compound; case; method; remark; result
a-GaZnO (Ga:Zn = 2:1); "O atom (bonded to 3 Ga; 3.86 Å from the defect) at interstitial H (charge -1; as a hydroxyl; nearest metals Ga at 2.5 Å, Ga at 2.5 Å, Zn at 2.6 Å, Zn at 2.7 Å and Ga at 3.1 Å)"; LAK on r2SCAN geometries; "such values missed their lab check; a learned potential made the glass; metals trap two of the electrons, and in HSE06 such forms are almost never as stable as charge +1; includes a lasting rearrangement of the glass"; quadrupole coupling C_Q of ¹⁷O 4.97 MHz
amorphous mixed oxide of indium, gallium and zinc in the atomic proportions 3:1:2; "O atom (bonded to 2 In and 1 Ga; 2.81 Å from the defect) at an O vacancy holding two H (charge 0; as two H on metals; the missing O was bonded to 4 In; nearest metals In at 1.9 Å, In at 2.2 Å, In at 2.4 Å, In at 2.4 Å and Ga at 3.4 Å)"; LAK on r2SCAN geometries; "such values missed their lab check; a learned potential made the glass"; quadrupole coupling C_Q of ¹⁷O 4.48 MHz
reduced-density amorphous InGaZnO4 (ρ = 5.24 g cm⁻³); O atom (bonded to 1 Ga and 2 Zn at 1.80 to 1.95 Å), defect-free quenched configuration #3; r2SCAN with semicore states; "such values missed their lab check; a learned potential made the glass; the sign means little, as η is near 1"; quadrupole coupling C_Q of ¹⁷O -3.61 MHz
amorphous In-Zn oxide (In:Zn = 1:1); O atom (bonded to 2 In and 2 Zn at 2.03 to 2.21 Å), defect-free, quenched sample 1; LAK on r2SCAN geometries; "such values missed their lab check; a learned potential made the glass"; quadrupole coupling C_Q of ¹⁷O 2.20 MHz
amorphous In-Ga-Zn oxide (In:Ga:Zn = 1:3:2); "O atom (bonded to 2 Ga and 2 Zn; 3.21 Å from the defect) at an O vacancy (charge 0; the missing O was bonded to 1 In, 1 Ga and 2 Zn; nearest metals Ga at 1.4 Å, Zn at 1.4 Å, In at 2.5 Å, Zn at 2.7 Å and Zn at 3.4 Å)"; r2SCAN; "such values missed their lab check; a learned potential made the glass"; "quadrupole coupling C_Q of ¹⁷O -2.63 MHz; field-gradient asymmetry η 0.17"
a-InGaO (In:Ga = 1:2); O atom (bonded to 3 Ga at 1.83 to 2.01 Å), defect-free quenched configuration #2; r2SCAN with semicore states; "such values missed their lab check; a learned potential made the glass"; quadrupole coupling C_Q of ¹⁷O 5.09 MHz
amorphous In-Ga-Zn oxide (In:Ga:Zn = 2:1:3); "O atom (bonded to 2 In, 1 Ga and 1 Zn; to 2 In and 1 Ga without the defect; 3.03 Å from the defect) at an O vacancy (charge +2; the missing O was bonded to 2 In, 1 Ga and 1 Zn; nearest metals In at 2.2 Å, Ga at 2.3 Å, In at 2.3 Å, Zn at 2.9 Å and Zn at 3.4 Å)"; LAK on r2SCAN geometries; "such values missed their lab check; a learned potential made the glass; includes a lasting rearrangement of the glass; the sign means little, as η is near 1"; quadrupole coupling C_Q of ¹⁷O -4.18 MHz
a-InGaO (In:Ga = 2:1); "O atom (bonded to 2 In and 2 Ga; 3.65 Å from the defect) at interstitial H (charge +1; as a hydroxyl; nearest metals In at 2.5 Å, In at 2.6 Å, Ga at 2.6 Å, In at 2.6 Å and In at 2.7 Å)"; LAK on r2SCAN geometries; "such values missed their lab check; a learned potential made the glass"; quadrupole coupling C_Q of ¹⁷O 2.44 MHz
amorphous mixed oxide of indium, gallium and zinc in the atomic proportions 4:2:3; "O atom (bonded to 1 Ga and 3 Zn; 2.72 Å from the defect) at an O vacancy holding one H (charge -1; as H on metal; the missing O was bonded to 2 In and 2 Zn; nearest metals In at 2.1 Å, Zn at 2.2 Å, Zn at 2.3 Å, In at 2.4 Å and In at 2.8 Å)"; LAK on r2SCAN geometries; "such values missed their lab check; a learned potential made the glass; it may ionize in a larger cell; metals trap two of the electrons, and in HSE06 such forms are almost never as stable as charge +1"; quadrupole coupling C_Q of ¹⁷O -1.64 MHz
a-InZnO (In:Zn = 5:1); "O atom (bonded to 4 In; 3.73 Å from the defect) at interstitial H (charge -1; as a hydroxyl; nearest metals Zn at 2.1 Å, In at 2.5 Å, In at 2.5 Å, In at 2.6 Å and In at 3.2 Å)"; HSE06 on r2SCAN geometries; "such values missed their lab check; a learned potential made the glass; it may ionize in a larger cell; metals trap two of the electrons, and in HSE06 such forms are almost never as stable as charge +1"; quadrupole coupling C_Q of ¹⁷O 1.32 MHz
amorphous In-Ga oxide (In:Ga = 1:1); "O atom (neighbours Ga at 1.95 Å (which has 3 O), In at 2.23 Å (6 O), In at 2.23 Å (6 O), In at 2.37 Å (6 O); 2.6 Å from the defect) at an O vacancy (charge 0; the missing O was bonded to 1 In and 2 Ga; nearest metals Ga at 1.7 Å, Ga at 1.7 Å, In at 2.5 Å, In at 2.9 Å and Ga at 3.2 Å)"; LAK on r2SCAN geometries; "such values missed their lab check; a learned potential made the glass"; "quadrupole coupling C_Q of ¹⁷O -4.20 MHz; field-gradient asymmetry η 0.41"
amorphous mixed oxide of indium, gallium and zinc in the atomic proportions 4:1:1; O atom (bonded to 4 In at 2.12 to 2.40 Å), defect-free quenched configuration #3; r2SCAN; "such values missed their lab check; a learned potential made the glass"; "quadrupole coupling C_Q of ¹⁷O 0.98 MHz; field-gradient asymmetry η 0.70"
amorphous mixed oxide of indium, gallium and zinc in the atomic proportions 1:1:4; O atom (bonded to 2 In and 2 Zn at 1.99 to 2.17 Å), defect-free quenched configuration #4; LAK on r2SCAN geometries; "such values missed their lab check; a learned potential made the glass"; quadrupole coupling C_Q of ¹⁷O 2.32 MHz
a-InZnO (In:Zn = 1:3); "O atom (bonded to 1 In and 3 Zn; 2.15 Å from the defect) at an O vacancy (charge +2; the missing O was bonded to 1 In and 3 Zn; nearest metals In at 2.1 Å, Zn at 2.3 Å, Zn at 2.7 Å, Zn at 3.1 Å and Zn at 3.2 Å)"; LAK on r2SCAN geometries; "such values missed their lab check; a learned potential made the glass"; quadrupole coupling C_Q of ¹⁷O 3.25 MHz
amorphous In-Ga-Zn oxide (In:Ga:Zn = 1:4:1); "O atom (bonded to 1 In, 1 Ga and 1 Zn; 2.76 Å from the defect) at an O vacancy holding two H (charge +2; as one H on metal and a hydroxyl; the missing O was bonded to 3 Ga; nearest metals Ga at 1.8 Å, Ga at 2.4 Å, Ga at 2.8 Å, Ga at 2.9 Å and Ga at 3.1 Å)"; LAK on r2SCAN geometries; "such values missed their lab check; a learned potential made the glass"; quadrupole coupling C_Q of ¹⁷O 5.28 MHz
amorphous mixed oxide of indium, gallium and zinc in the atomic proportions 2:1:1; "O atom (bonded to 2 In and 2 Zn; 2.56 Å from the defect) at interstitial H (charge -1; as H on metal; nearest metals In at 1.8 Å, Zn at 2.0 Å, In at 2.8 Å, In at 2.9 Å and Ga at 2.9 Å)"; LAK on r2SCAN geometries; "such values missed their lab check; a learned potential made the glass; usually not the lowest form at this charge"; quadrupole coupling C_Q of ¹⁷O 3.33 MHz
amorphous mixed oxide of indium, gallium and zinc in the atomic proportions 1:1:2; "O atom (bonded to 2 In and 1 Zn; 3.82 Å from the defect) at interstitial H (charge +1; as a hydroxyl; nearest metals Zn at 2.3 Å, In at 2.5 Å, Zn at 2.6 Å, In at 2.7 Å and Zn at 3.2 Å)"; LAK on r2SCAN geometries; "such values missed their lab check; a learned potential made the glass"; quadrupole coupling C_Q of ¹⁷O 5.43 MHz
a-InZnO (In:Zn = 1:5); "O atom (bonded to 4 Zn; 1.93 Å from the defect) at interstitial H (charge +1; as a hydroxyl; nearest metals Zn at 2.5 Å, Zn at 2.5 Å, Zn at 2.5 Å, Zn at 2.6 Å and Zn at 2.7 Å)"; r2SCAN; "such values missed their lab check; a learned potential made the glass"; "quadrupole coupling C_Q of ¹⁷O -2.05 MHz; field-gradient asymmetry η 0.56"
a-InGaO (In:Ga = 3:1); "O atom (bonded to 2 In and 1 Ga; to 3 In and 1 Ga without the defect; 2.84 Å from the defect) at interstitial H (charge +1; as a hydroxyl; nearest metals In at 2.7 Å, In at 2.8 Å, In at 2.8 Å, In at 3.0 Å and In at 3.0 Å)"; LAK on r2SCAN geometries; "such values missed their lab check; a learned potential made the glass; includes a lasting rearrangement of the glass"; quadrupole coupling C_Q of ¹⁷O 4.56 MHz
amorphous In-Ga-Zn oxide (In:Ga:Zn = 1:3:6); "O atom (bonded to 1 Ga and 2 Zn; 3.35 Å from the defect) at interstitial H (charge -1; as a hydroxyl; nearest metals Zn at 2.3 Å, Zn at 2.4 Å, Ga at 2.4 Å, Zn at 2.7 Å and Zn at 2.9 Å)"; HSE06 on r2SCAN geometries; "such values missed their lab check; a learned potential made the glass; metals trap two of the electrons, and in HSE06 such forms are almost never as stable as charge +1"; quadrupole coupling C_Q of ¹⁷O 4.81 MHz
amorphous mixed oxide of indium, gallium and zinc in the atomic proportions 2:3:1; "O atom (bonded to 1 In, 1 Ga and 1 Zn; 2.80 Å from the defect) at an O vacancy holding one H (charge +1; as H on metal; the missing O was bonded to 2 In, 1 Ga and 1 Zn; nearest metals Ga at 1.8 Å, In at 2.1 Å, Zn at 2.5 Å, In at 2.5 Å and In at 3.6 Å)"; LAK on r2SCAN geometries; "such values missed their lab check; a learned potential made the glass"; quadrupole coupling C_Q of ¹⁷O 4.65 MHz
amorphous mixed oxide of indium, gallium and zinc in the atomic proportions 3:1:1; "O atom (of a hydroxyl; neighbours In at 2.07 Å (which has 5 O), In at 2.26 Å (7 O); H at 0.983 Å; 0.98 Å from the defect) at interstitial H (charge -1; as a hydroxyl; nearest metals In at 2.4 Å, In at 2.5 Å, In at 2.9 Å, Ga at 2.9 Å and Ga at 3.3 Å)"; LAK on r2SCAN geometries; "such values missed their lab check; a learned potential made the glass; metals trap two of the electrons, and in HSE06 such forms are almost never as stable as charge +1"; "quadrupole coupling C_Q of ¹⁷O 6.27 MHz; field-gradient asymmetry η 0.81"
amorphous mixed oxide of indium, gallium and zinc in the atomic proportions 10:1:1; "O atom (bonded to 3 In and 1 Ga; 2.89 Å from the defect) at interstitial H (charge +1; as a hydroxyl; nearest metals In at 2.6 Å, In at 2.7 Å, In at 2.8 Å, Ga at 3.0 Å and In at 3.2 Å)"; HSE06 on r2SCAN geometries; "such values missed their lab check; a learned potential made the glass"; quadrupole coupling C_Q of ¹⁷O -2.47 MHz
amorphous In-Ga-Zn oxide (In:Ga:Zn = 5:1:6); "O atom (bonded to 3 Zn; 2.78 Å from the defect) at an O vacancy (charge 0; the missing O was bonded to 2 In and 2 Zn; nearest metals In at 1.6 Å, Zn at 1.8 Å, Zn at 2.1 Å, In at 2.3 Å and Ga at 3.7 Å)"; HSE06 on r2SCAN geometries; "such values missed their lab check; a learned potential made the glass; the sign means little, as η is near 1"; quadrupole coupling C_Q of ¹⁷O -3.05 MHz
amorphous Ga-Zn oxide (Ga:Zn = 1:1); "O atom (of a hydroxyl; neighbours Ga at 1.97 Å (which has 5 O), Zn at 2.04 Å (5 O); H at 0.974 Å; 0.97 Å from the defect) at interstitial H (charge -1; as a hydroxyl; nearest metals Ga at 2.4 Å, Zn at 2.4 Å, Ga at 2.7 Å, Ga at 2.8 Å and Ga at 2.8 Å)"; LAK on r2SCAN geometries; "such values missed their lab check; a learned potential made the glass; metals trap two of the electrons, and in HSE06 such forms are almost never as stable as charge +1; includes a lasting rearrangement of the glass"; "quadrupole coupling C_Q of ¹⁷O 6.65 MHz; field-gradient asymmetry η 0.74"
Ga2O3 (amorphous); "O atom (bonded to 3 Ga; 3.78 Å from the defect) at interstitial H (charge +1; as a hydroxyl; nearest metals Ga at 2.4 Å, Ga at 2.5 Å, Ga at 3.0 Å, Ga at 3.3 Å and Ga at 3.4 Å)"; LAK on r2SCAN geometries; "such values missed their lab check; a learned potential made the glass"; quadrupole coupling C_Q of ¹⁷O 4.12 MHz